Simulation summary

formula	space group	case	method	result
tetragonal Hf2MoPt	P4/mmm	-	LDA	average volume per atom 17 Å^3/atom
calcite-type manganese carbonate	-	uniaxial strain ε = -2% along [0001]	LDA	magnetic moment per atom 0.0 μ_B/atom
orthorhombic NaSr2Pb2B3N6	Fmmm	-	HSE12	calculated band gap 1.6 eV
trigonal Sn7Ge7Si2	P3m1	-	MS1	calculated band gap 0.0 eV
R-phase NiTi	P-3	(0001) biaxial strain, ε = +2%	vdW-DF-cx	average DOS within approximately ±0.4 eV of the Fermi level 1.266 states/eV per atom
monoclinic C3H9IGe	P2_1/m	-	HSE12	calculated band gap 5.5 eV
cubic Cu7Cd	Fm-3m	-	SevenNet-0 (machine-learned potential)	average volume per atom 13 Å^3/atom
trigonal Zr3Pd4In2	P-3m1	-	r2SCAN	average volume per atom 18 Å^3/atom